First-principles data

gas-phase abstraction from SiH3N(CH3)2 by atomic hydrogen to form SiH3N(CH2)(CH3) and H2
functional: ωB97X-D3(BJ)
new H-H bond length (product 2): 0.76 Å
second-product Mayer bond order for the new H-H bond: 1.00

TS of the silylation SiH2Cl2(g) + SiHCl3(g) → SiHCl2SiCl3(g) + H2(g), singlet pathway
functional: ωB97X-D3(BJ)
r_H–H (bond being formed): 0.98 Å
Mayer bond index of the incipient H–H bond: 0.39